Computed values

rSCAN gives CuSn2 (Fm-3m) (remark: doubtful) a density of states within about 0.2 eV of the Fermi level of 0.449 states/eV per atom and a mean Fermi velocity of 11.50 10⁵ m/s.